Simulation summary

transition state of the gas-phase protolysis Ni(CH2CHCH2)Cp + N2H4 → Ni(CH2CHCH2)(NH2NH) + CpH, reaction path with 2S+1 = 1
functional: ωB97X-D3(BJ)
breaking nickel–carbon bond distance: 2.24 Å
Mayer bond order of the breaking Ni–C bond: 0.69
breaking hydrogen–nitrogen bond distance: 1.61 Å
Mayer bond order of the breaking H–N bond: 0.19
r_Ni–N (forming bond): 1.88 Å
Mayer bond order of the forming Ni-N bond: 0.76

intermediate of the gas-phase ligand exchange Ni(CH2CHCH2)Cp + BH3 → NiHCp + BH2CH2CHCH2, singlet state, old and new bonds both present
functional: ωB97X-D3(BJ)
interatomic distance R(Ni-C) for the bond cleaved during the reaction: 2.04 Å
Mayer bond order of the Ni–C bond broken in the reaction: 1.15
interatomic distance R(B-H) for the bond cleaved during the reaction: 1.37 Å
Mayer bond order of the B–H bond broken in the reaction: 0.50
Ni-H internuclear distance for the bond formed in going from reactants to products: 1.55 Å
Mayer bond order of the new Ni–H bond made by the reaction: 0.50